Relaxed structures from a DFT study of the aqueous cleavage of the Si-O bond of Si(OH)3-OB(OH)2 (a cluster model of borosilicate glass) by F⁻ with NH4⁺; 3 further explicit waters, its parts already together

They can include metastable forms and fragments. Learned potentials proposed many of the starting structures.

The reactants' complex (1 B, 1 F, 15 H, 1 N, 9 O and 1 Si atoms, singlet), relaxed in B3LYP-D4 in a continuum of water:
28
pbc="F F F"
O -2.236 0.141 0.967
B -1.265 0.735 1.717
O -1.457 0.892 3.072
O -0.074 1.2 1.224
Si 0.8 1.641 -0.086
O 2.32 1.968 0.375
O 0.189 2.999 -0.748
O 0.817 0.398 -1.162
F -1.624 -0.323 -1.528
N -0.831 -2.716 -0.522
O 3.482 -0.231 1.447
O 1.942 -1.9 -0.21
O -2.035 2.249 -2.125
H -2.02 0.003 0.008
H -2.306 0.536 3.374
H 2.808 1.221 0.814
H -0.648 2.862 -1.265
H -0.093 0.064 -1.413
H 2.998 -0.938 0.961
H -0.971 -3.523 -1.138
H -1.314 -2.885 0.368
H 0.187 -2.579 -0.346
H -1.213 -1.845 -0.969
H 3.25 -0.358 2.379
H 1.637 -1.077 -0.667
H 2.518 -2.351 -0.846
H -2 1.274 -1.968
H -2.862 2.542 -1.713

The products' complex (1 B, 1 F, 15 H, 1 N, 9 O and 1 Si atoms, singlet), relaxed in B3LYP-D4 in a continuum of water:
28
pbc="F F F"
O -0.11 -1.055 -4.097
B 0.37 -0.36 -3.003
O 1.714 -0.399 -2.74
O -0.565 0.308 -2.264
Si 1.443 1.427 0.588
O 0.102 1.709 -0.183
O 1.37 0.372 1.847
O 2.583 0.829 -0.448
F 2.073 2.794 1.21
N -1.814 -1.281 -0.168
O -0.72 0.759 3.485
O -2.091 1.207 1.174
O 0.63 -2.166 0.955
H 0.589 -1.521 -4.578
H 2.011 0.07 -1.927
H -0.238 0.859 -1.479
H 0.643 0.503 2.519
H 3.424 0.497 -0.098
H -2.557 -1.981 -0.249
H -1.558 -0.91 -1.099
H -2.126 -0.473 0.409
H -0.955 -1.7 0.261
H -1.018 -0.061 3.908
H -1.364 0.925 2.752
H -1.288 1.495 0.635
H -2.772 1.883 1.043
H 0.976 -1.308 1.294
H 1.248 -2.423 0.254

An intermediate (1 B, 1 F, 15 H, 1 N, 9 O and 1 Si atoms, singlet), relaxed in B3LYP-D4 in a continuum of water:
28
pbc="F F F"
O -0.326 0.573 -2.856
B 0.331 0.414 -1.653
O 1.301 1.36 -1.361
O 0.068 -0.588 -0.784
Si -1.251 -1.676 -0.524
O -0.175 -2.781 0.16
O -1.617 -1.715 -2.172
O -2.015 -0.537 0.464
F -2.564 -2.796 -0.22
N -0.53 1.558 1.569
O 2.178 0.709 1.174
O -0.275 3.565 -0.503
O 2.116 -1.995 1.396
H -0.96 -0.169 -2.952
H 1.716 1.171 -0.486
H -0.599 -3.582 0.499
H -2.399 -2.239 -2.398
H -2.847 -0.842 0.854
H -1.127 0.784 1.196
H 0.459 1.239 1.607
H -0.572 2.374 0.926
H -0.85 1.832 2.503
H 2.959 1.058 1.629
H 2.223 -0.281 1.261
H 0.246 4.348 -0.269
H 0.365 2.949 -0.92
H 1.297 -2.295 0.924
H 2.847 -2.436 0.937
